Simulation summary

PBE run on Rh3Fe9Si4 [P-43m, No. 215] finished: theoretical band gap = 0.00 eV
r2SCAN+rVV10 run on As4O9F2 [I4/m, No. 87] finished: net magnetic moment = 0.00 μB per atom
r2SCAN run on Ta2UC3 [P-3m1, No. 164] finished: volume = 12.2 Å³ per atom
rev-vdW-DF2 run on Lu2TlAsS2 [P-3m1, No. 164] finished: volume = 24.2 Å³ per atom